GGA-PBEsol run on hexagonal Al2CuSiN4 (P-6m2, No. 187), Li atom occupying a Cu lattice site, 1 out of 4 finished: DOS within ~0.4 eV of EF = 0.191 states/eV per atom
GGA-PBEsol run on YScNb2O8 (P2) finished: cell volume per atom = 12 Å³ per atom
PBE+D3(BJ) run on δ-GaSe (P63mc, No. 186), isolated sheet, 1-layer slab finished: mean nearest-neighbour distance = 2.463 Å, distance between the outermost atomic planes = 4.815 Å, lattice constant a = 3.772 Å
DFT-LDA run on orthorhombic SnHf3O8 (Immm, No. 71), Al atom occupying a Hf lattice site (site 1 of 2), 1 out of 6 (remark: doubtful: it includes the strain energy of another functional's geometry) finished: substitution energy = 4.7 eV
GGA-PBEsol run on orthorhombic Sc8AlYN10 (Cmmm, No. 65) finished: mixing energy relative to YSc4N5 and AlSc4N5 in the I4/mmm structure = 23.65 meV per atom
SevenNet-l3i5 (machine-learned potential) run on orthorhombic Zr2Hf3C5 (Immm, No. 71) finished: bulk modulus K = 232 GPa
GGA-PBEsol run on monoclinic GeSi2N4 (Pm, No. 6), neutral N monovacancy (site 6 of 8), 28-site supercell (remark: doubtful) finished: total magnetization of the cell = 0.402 μ_B, maximum site-projected spin moment = 0.039 μ_B
GGA-PBEsol run on tetragonal VNb2CN2 (I4/mmm, No. 139) finished: bulk modulus K = 264 GPa
PBE+rVV10L run on TaNbTe8 (P422), neutral Nb vacancy, 40-atom cell, from the pure elements (remark: doubtful: it includes the strain energy of another functional's geometry) finished: formation energy E_f = 2.1 eV
PET-OMat-S (machine-learned potential) run on trigonal Ge2SbAlSe5 (P3m1, No. 156), isolated sheet, 1-layer slab (remark: doubtful: it includes the strain energy of another functional's geometry) finished: heat of formation = -0.4 eV per atom
rev-vdW-DF2 run on trigonal MoWSe3Te (P3m1, No. 156), P atom occupying a Te lattice site, 1 out of 4 finished: substitution energy = 0.1 eV
DFT-LDA run on tetragonal ZnO (P42/mnm, No. 136), neutral O monovacancy, 32-site supercell finished: average outward relaxation of the first-neighbor shell around the defect = -0.212 Å, greatest distance moved by any host atom = 0.238 Å